ordered AlSb0.25As0.75 in P3m1 was studied in PBE0, where its computed bandgap equals 2.07 eV. Ti3AlGe2 in P63/mmc was studied in r2SCAN, where its computed bandgap equals 0.00 eV. orthorhombic zinc silicon nitride was studied in HSE06@PBE, where its computed bandgap equals 4.69 eV. Within HSE06@PBE, Sr3AlAs3 in Cmce (-4.5% uniaxial strain along [100]) is found to have a computed bandgap of 1.64 eV. Within r2SCAN, PbCdTe2O6 in Pm is found to have a computed bandgap of 1.92 eV. Within HSE06@PBE, ordered MoSe0.5Te1.5 in P3m1 is found to have a computed bandgap of 0.89 eV. ScZr3Al12 in P4mm was studied in r2SCAN, where its computed bandgap equals 0.00 eV. Within r2SCANh, Ba2TiSnO6 in Pmm2 (+0.75% biaxial strain in the (001) plane) is found to have a computed bandgap of 3.08 eV.